Calculated properties

Q: What does r2SCAN+rVV10 give for Ag2PbAl2Sn3S8 (P21)?
A: The volume per atom is 24 Å³ per atom.

Task: estimate the r2SCAN meta-GGA result for Cs2NaTa2As4O12Cl (Fd-3, #203).
Answer: volume per atom 20 Å³ per atom